the reaction CH3CH(CH2)NC* → CH3C(CH2)NC* + H* on Ni(111) by r²SCAN+rVV10//rev-vdW-DF2 (remark: not checked against measurements) => reaction energy at infinite separation of the adsorbed species -0.43 eV
Si0.5Ge0.5(100)-(2×1), with one Cl on each dimer atom, reaction Cl* + SiH3Me → H* + SiH2MeCl (SiH3Me = methylsilane), 1.22 nm² cell by r²SCAN+rVV10 (remark: not checked against measurements; one random arrangement of the alloy) => energy change of reaction from isolated reactants to adsorbed products -0.39 eV, ΔE<sub>r</sub> for non-interacting reactants going to non-interacting products -0.35 eV, byproduct desorption energy, E<sub>des</sub> 0.04 eV
α-cristobalite SiO2(101) with 4.9 single silanols per nm², reaction O-Sn(NMe2)3* + OH → O-Sn(NMe2)2(NMeCH2)* + H2O (hydrogen abstraction by a radical; following O-H* + Sn(NMe2)4 → O-Sn(NMe2)3* + HNMe2; the grafted Sn is bonded to one O of the surface), 1.63 nm² cell by RPBE//r²SCAN+rVV10 (remark: not checked against measurements) => energy change on going from the separated reactants to the separated products -1.34 eV, reaction energy ΔE, separated reactants → separated products, at the most favorable site found -1.69 eV, reaction energy to the adsorbed product state, referenced to the separated reactants, before desorption -1.35 eV, E<sub>des</sub> (product) 0.00 eV
dissociation step AlH(N(CH<sub>3</sub>)<sub>2</sub>)(ad) → AlH(ad) + N(CH<sub>3</sub>)<sub>2</sub>(ad) on the Al-terminated RuAl(100) slab by optB88-vdW//rev-vdW-DF2 (remark: this method puts whole depositions too far uphill) => reaction energy at infinite separation of the adsorbed species 0.69 eV
reaction Mo(acac)* + O* → Mo* + CH3C(O)2CHC(CH3)O* on Mo(321), acac: acetylacetonate by r²SCAN+rVV10//rev-vdW-DF2 (remark: this method puts whole depositions too far uphill) => reaction energy at infinite separation of the adsorbed species 1.42 eV
bare TiN(100), reaction [C4H9S]* + Mo(C6H6)2 → [C4H9S]Mo(C6H6)* + C6H6 at a full inhibitor layer of butanethiol (bound by BuSH → C4H9S* + ½ H2; 5.6 per nm²), less one molecule per cell,, 1.78 nm² cell by rev-vdW-DF2//r²SCAN+rVV10 (remark: not checked against measurements; a structure isn't fully relaxed; other bonds change too; the reference layer relaxed to a lower form) => ΔE<sub>r</sub> for non-interacting reactants going to non-interacting products -0.18 eV
CHCHCHC(ads) → CCHCHC(ads) + H(ads) on C54-TiSi<sub>2</sub>(131) (Si/Ti termination, a < b < c) by optB88-vdW//rev-vdW-DF2 (remark: not checked against measurements) => reaction energy at infinite separation of the adsorbed species 0.52 eV
H<sub>2</sub>O<sub>2</sub>_ad → 2 OH_ad on Cu(111) by rev-vdW-DF2 (remark: not checked against measurements) => reaction energy at infinite separation of the adsorbed species -3.24 eV
fluorosilicate glass (SiOF) with 7% F (modelled as Si36F8O68), reaction Si-F + NH3 → Si-NH2 + HF of one molecule with one Si-F bond, at one 1.58 Å bond picked as typical, with the attacked Si bonded to F at 1.58, O at 1.60, O at 1.62 and O at 1.62 Å, and the leaving F to 1 Si by r²SCAN on r²SCAN+rVV10 geometries (remark: the same calculation in r2SCAN+rVV10 missed its lab check on reaction energies; the glass is a bond-switching model) => ΔE<sub>r</sub> (free gas + empty glass → reacted glass + free gaseous byproduct, < 0 if favorable) 0.89 eV
clean W(110), reaction Hf(OiPr)4 → C12H27HfO4* + H* (by C-H scission; Hf(OiPr)4 = tetraisopropoxohafnium) at a full inhibitor layer of (dimethylamino)trimethylsilane (bound by SiMe3(NMe2) → SiC5H14N* + ½ H2; 2.0 per nm²), 1.48 nm² cell by rev-vdW-DF2//r²SCAN+rVV10 (remark: not checked against measurements; the inhibitors move aside, over an unknown barrier) => energy change of reaction from isolated reactants to adsorbed products -0.03 eV
bare Ru(0001), reaction Hf(NEtMe)4 → Hf(NEtMe)3* + NEtMe* (Hf(NEtMe)4 = tetrakis(ethylmethylamido)hafnium) at a full inhibitor layer of pyridine (bound by pyridine → pyridine*; 2.5 per nm²), 1.57 nm² cell by optB88-vdW//r²SCAN+rVV10 (remark: not checked against measurements; the inhibitors move aside, over an unknown barrier) => energy change of reaction from isolated reactants to adsorbed products -1.06 eV
Si(111), with one Cl on each top Si atom, etch step (*Si)3SiCl + HCl(g) → (*Si)2SiCl2 + *SiH (HCl breaking the Si-Si back bond), 1.15 nm² cell by HSE06-D3(BJ)//r²SCAN+rVV10 (remark: not checked against measurements; other bonds change too) => reaction energy from the separated reactants to the product 1.11 eV
decomposition of adsorbed cyclo[C(CH<sub>3</sub>)(SiCl<sub>2</sub>)CHCHCHCH] to adsorbed cyclo[C(CH<sub>3</sub>)(SiCl)CHCHCHCH] and adsorbed Cl on Si-terminated PtSi(011) (cell axes b < a < c) by RPBE//rev-vdW-DF2 (remark: not checked against measurements; the surface itself rearranges) => reaction energy at infinite separation of the adsorbed species -0.32 eV
hydroxylated wz-ZnO(0001) with 5.6 bridging OH per nm², reaction O-H* + MoO2Cl2 → O-MoO2Cl* + HCl (first ligand exchange), 1.08 nm² cell by RPBE//r²SCAN+rVV10 (remark: not checked against measurements; the polar slab has an unscreened field) => energy change on going from the separated reactants to the separated products -0.92 eV, reaction energy ΔE, separated reactants → separated products, at the most favorable site found -0.86 eV, reaction energy to the adsorbed product state, referenced to the separated reactants, before desorption -0.89 eV, E<sub>des</sub> (product) -0.03 eV
the reaction Ta(NH)F5* → Ta(NH)F4* + F* on N-terminated ε-TaN(10-11) by RPBE//rev-vdW-DF2 (remark: this method puts whole depositions too far uphill) => reaction energy at infinite separation of the adsorbed species -1.48 eV
SiFCH<sub>3</sub>* decomposition to CH<sub>3</sub>* + SiF* on an Si-terminated MnP-type RhSi(011) slab with axes labelled so that b < a < c by RPBE//rev-vdW-DF2 (remark: not checked against measurements) => reaction energy at infinite separation of the adsorbed species -0.07 eV